Within r2SCAN+rVV10, one Kr atom in PSG with a 1:8 P:Si atomic ratio (modeled as Si32P4O74) (at one cell's bottleneck, in a ring of 9 Si, 1 P and 10 O atoms, centred 1.37 Å from the nearest atom of the undisturbed glass, closest contact Kr to O 2.73 Å, at the transition state) (remark: the glass is a bond-switching model) is found to have a rigid-host harmonic ω_max of the guest of 160 cm^-1 and a guest harm. vib. freq. (2nd highest, glass fixed) of 110 cm^-1.
Within LDA on r2SCAN+rVV10 geometries, a polar Pca2_1 HfO2(111) slab between the (0001) faces of two ruthenium electrodes shorted together (6 cation planes thick, hcp Ru strained to fit the film, abrupt single-domain model, polarization counted from cubic fluorite, with 1 O removed for each outermost cation at its top interface, polarized away from the top interface) (remark: not checked against measurements) is found to have an out-of-plane E-field in the film (negative if depolarizing) of 2.5 MV/cm.